{"formula": "monoclinic GaInSe2Te", "sg": "Cm", "xc": "HSE06+D3(BJ)", "remark": "doubtful: the run may have ended in a false, metastable or unconverged electronic or spin state", "calculated band gap [eV]": 0.3}
{"formula": "monoclinic TiMgSiO5", "sg": "Cc", "xc": "DFT-LDA", "calculated band gap [eV]": 2.8}
{"formula": "orthorhombic Pt3ScLu2Li3Si3", "sg": "Imm2", "xc": "r2SCAN+SOC", "calculated band gap [eV]": 1.2}
{"formula": "triclinic H2ScBr5", "sg": "P1", "xc": "rev-vdW-DF2", "calculated band gap [eV]": 2.7}
{"formula": "Si2CN4", "sg": "Aea2", "case": "-1% biaxial strain in the (001) plane", "xc": "GFN1-xTB (tight binding)", "calculated band gap [eV]": 3.9}
{"formula": "tetragonal SnZn2GeAs4", "sg": "I-4", "xc": "r2SCANh+SOC", "calculated band gap [eV]": 0.8}
{"formula": "orthorhombic GaTiSi", "sg": "Cmcm", "case": "uniaxial [010] strain of -0.8%", "xc": "HSE06 hybrid DFT", "calculated band gap [eV]": 0.0}
{"formula": "hexagonal CaBaOS", "sg": "P6_3mc", "xc": "DD-RSH-CAM", "calculated band gap [eV]": 5.7}
{"formula": "TaMoW6", "sg": "P4/mmm", "xc": "DFT (PBEsol)", "calculated band gap [eV]": 0.0}
{"formula": "cubic SrNaSb", "sg": "F-43m", "xc": "r2SCANh", "calculated band gap [eV]": 2.4}
{"formula": "K2NaLiZn2Te4", "sg": "C222", "xc": "DFT-LDA", "calculated band gap [eV]": 1.1}
{"formula": "rhombohedral GaScN2", "sg": "R-3m", "case": "uniaxial [11-20] strain of +2.4%", "xc": "evGW0@r2SCAN", "calculated band gap [eV]": 2.8}